First-principles data

Within learned potential, on a structure that it relaxed and DFT didn't, a (001)-oriented tetragonal LaHfTa5Mo3 surface (P4/nmm) is found to have an E_ads(Cl) from an ML potential on its own relaxed geometry without DFT relaxation of -2.73 eV, a MLIP adsorption energy of OH at the MLIP-relaxed geometry, without DFT relaxation of -1.8 eV and a MLIP adsorption energy of Cl relative to that of OH (MLIP-relaxed structure, no DFT relaxation) of -0.94 eV.